First-principles data

Task: estimate the r2SCAN+rVV10 result for chalcopyrite MgSnAs2 (I-42d).
Answer: √⟨u²⟩ per Cartesian component for Mg at 0 K 0.061 angstrom, √⟨u²⟩ per Cartesian component for Sn at 0 K 0.040 angstrom and √⟨u²⟩ per Cartesian component for As at 0 K 0.045 angstrom

Q: What does r2SCAN+rVV10 give for SnHgCu₂Te₃Se (Cm, no. 8)?
A: The √⟨u²⟩ per Cartesian component for Cu at 0 K is 0.054 angstrom, the √⟨u²⟩ per Cartesian component for Hg at 0 K is 0.045 angstrom, the √⟨u²⟩ per Cartesian component for Sn at 0 K is 0.040 angstrom, the √⟨u²⟩ per Cartesian component for Te at 0 K is 0.040 angstrom and the √⟨u²⟩ per Cartesian component for Se at 0 K is 0.045 angstrom.

Q: What does r2SCAN+U give for Ni3PdO6 (R3)?
A: The √⟨u²⟩ per Cartesian component for Ni at 0 K is 0.036 angstrom, the √⟨u²⟩ per Cartesian component for Pd at 0 K is 0.028 angstrom and the √⟨u²⟩ per Cartesian component for O at 0 K is 0.051 angstrom.

Q: What does r2SCAN give for Ca2BiZnO5 (Cmc21)?
A: The √⟨u²⟩ per Cartesian component for Ca at 0 K is 0.049 angstrom, the √⟨u²⟩ per Cartesian component for Bi at 0 K is 0.030 angstrom, the √⟨u²⟩ per Cartesian component for Zn at 0 K is 0.042 angstrom and the √⟨u²⟩ per Cartesian component for O at 0 K is 0.061 angstrom.

Q: What does r2SCAN give for chromium tin selenide (Cr₃Sn₂Se₈) (C2/m, no. 12)?
A: The √⟨u²⟩ per Cartesian component for Cr at 0 K is 0.044 angstrom, the √⟨u²⟩ per Cartesian component for Sn at 0 K is 0.040 angstrom and the √⟨u²⟩ per Cartesian component for Se at 0 K is 0.043 angstrom.

Task: estimate the r2SCAN result for calcium manganese aluminum selenide (Ca₂MnAlSe₅) (Cmc2₁, no. 36).
Answer: √⟨u²⟩ per Cartesian component for Ca at 0 K 0.057 angstrom, √⟨u²⟩ per Cartesian component for Mn at 0 K 0.050 angstrom, √⟨u²⟩ per Cartesian component for Al at 0 K 0.054 angstrom and √⟨u²⟩ per Cartesian component for Se at 0 K 0.047 angstrom

Q: What does r2SCAN give for Ga₂MnSeS₃ (P1, no. 1)?
A: The √⟨u²⟩ per Cartesian component for Mn at 0 K is 0.051 angstrom, the √⟨u²⟩ per Cartesian component for Ga at 0 K is 0.044 angstrom, the √⟨u²⟩ per Cartesian component for Se at 0 K is 0.044 angstrom and the √⟨u²⟩ per Cartesian component for S at 0 K is 0.053 angstrom.

Q: What does r2SCAN give for AgGe₂As₃ (Cc, no. 9)?
A: The √⟨u²⟩ per Cartesian component for Ag at 0 K is 0.048 angstrom, the √⟨u²⟩ per Cartesian component for Ge at 0 K is 0.043 angstrom and the √⟨u²⟩ per Cartesian component for As at 0 K is 0.043 angstrom.